First-principles data

| formula | symmetry | method | cell volume per atom [Å3/atom] |
|---|---|---|---|
| GeBiSbTe4 | R3m, rhombohedral | DFT-LDA | 30.7 |